{"compound": "Be2Ge2AsP3", "space_group": "Pc", "method": "DFT-r2SCAN", "bulk modulus B [GPa]": 87}
{"compound": "Cs4Fe5Ge4Si3O24", "space_group": "P-1", "method": "r2SCAN+U", "theoretical Eg (direct) [eV]": 0.91}
{"compound": "SrBe11Se12", "space_group": "P-31m", "method": "DFT-HSE06", "theoretical Eg (direct) [eV]": 1.00, "D_calc [g/cm^3]": 4.74}
{"compound": "CoOs3Si4", "space_group": "Im-3m", "method": "DFT-r2SCAN", "bulk modulus B [GPa]": 287}
{"compound": "chalcopyrite InGaP2", "space_group": "I-42d", "method": "DFT-r2SCAN", "E_f [eV per atom]": -0.4}
{"compound": "Pd3Ag3Zn2Al4", "space_group": "P-3m1", "system": "slab: large", "method": "RPBE", "ΔE_H (RPBE) [eV]": 0.20, "DFT-RPBE CO adsorption energy [eV]": -0.38, "RPBE adsorption energy of H relative to that of CO [eV]": 0.58}
{"compound": "ScAl6BC6", "space_group": "R-3m", "method": "DFT-r2SCAN", "modulus of elasticity in shear [GPa]": 86, "elastic modulus [GPa]": 221}
{"compound": "Mo3NiPt2", "space_group": "P2_1/m", "method": "DFT-r2SCAN", "E_f [eV per atom]": -0.2}
{"compound": "Nb4SiC2", "space_group": "Cmcm", "method": "DFT-r2SCAN", "modulus of elasticity in shear [GPa]": 120, "elastic modulus [GPa]": 308}
{"compound": "BeGe3N3F5", "space_group": "P-31m", "method": "DD-RSH-CAM with spin-orbit coupling", "theoretical bandgap difference (lowest direct − fundamental, DD-RSH-CAM) [eV]": 0.00}
{"compound": "U4Zr5C9", "space_group": "C2/m", "method": "DFT-r2SCAN", "modulus of elasticity in shear [GPa]": 123, "elastic modulus [GPa]": 300}
{"compound": "NaCu4Cd2Ga5 (100)", "space_group": "P4/mbm", "system": "slab: large", "method": "BEEF-vdW, on RPBE's structures", "remark": "relaxed again to a volume 10% larger than its try's", "energy of adsorption Ead of hydrogen at the BEEF-vdW level [eV]": 0.08}
{"compound": "TaRh6In5", "space_group": "Cmmm", "method": "DFT-PBEsol", "E_f [eV per atom]": -0.5}
{"compound": "lanthanum(II) bromide", "space_group": "P-3m1", "method": "r2SCAN+rVV10", "D_calc [g/cm^3]": 4.95, "decomposition energy ΔEd (compound minus competing phases) [meV/atom]": 50, "atomization energy per atom [eV per atom]": 4.42, "DOS at EF [per eV per atom]": 0.23}
{"compound": "CaIr2Si", "space_group": "Cmcm", "method": "DFT-r2SCAN", "average volume per atom [Å3/atom]": 17}
{"compound": "Li3PaO4", "space_group": "Pm-3n", "method": "DFT-r2SCAN", "net magnetization [μB/atom]": 0.0}